First-principles data

At the r²SCAN level, a free-standing [110] nanowire (d = 0.55 nm) of cubic Al3Sc (scandium trialuminide) [Pm-3m, #221] (8 atoms/cell, cell formula Al6Sc2, competing magnetic solution, m_max = 0.06 μ_B, Σm_i = 0.12 μ_B) shows a relative energy per 8-atom cell (above its nonmagnetic state) of -0.003 eV.